| Compound | System | Method | Remark | Result |
|---|---|---|---|---|
| amorphous In-Ga-Zn-O (In:Ga:Zn = 2:1:3) | O atom (bonded to 1 In and 2 Zn at 1.88 to 2.06 Å), quenched structure 3, no defects | HSE06 on r2SCAN geometries | such values missed their lab check; a learned potential made the glass | ¹⁷O QCC (C_Q) 5.39 MHz |
| GaN(0001), with OH on three in four of the top Ga atoms and H2O on the rest | Si atom (in C5H16NSi, which has no bond to the surface; bonded to 3 C and N) of reacted SiMe3(NMe2) (turned into C5H16NSi (with H from the slab, with no bond to the surface)), coverage 0.95 per nm² | r2SCAN ΔSCF on r2SCAN+rVV10 geometries | its lab check passed, but had no case like this; the slab has an unscreened polarization field; the surface is metastable, as it has a lower form; the slab's own field lowers the top's lines by roughly 0.2 eV against the substrate's; other products may be lower | Si 2p3/2 BE (vs. E_vac of the adsorbate-free surface, one-point calibration to experiment) 106.99 eV |
| In dangling bond (backed by two As and two O) near the Al2O3/In-terminated InAs(001) interface | 1.0 Å into the InAs from interface 1, the upper cation-terminated (001) face of InAs against Al2O3, total charge 0, reaction: In• + H2O → In-OH + H | r2SCAN | one path at one site in one model; the released atom ends up bonded, not free; the climb out of an intermediate well exceeds this barrier; more than one step, with one saddle converged; not checked against measurements | reverse activation energy 0.04 eV |
| Mn at the Ir(111)/TiN(001) coincidence interface | one impurity atom per 1.02 nm², near-coincidence match of 16:11 surface cells, in-plane rotation 4.3°, misfit accommodated by straining TiN 3.6% and 0.3% | PBEsol | not checked against measurements; an idealized interface, with no sites tried inside the TiN | segregation energy at the most stable site, relative to a substitutional site in bulk Ir (negative = favorable segregation) 0.07 eV |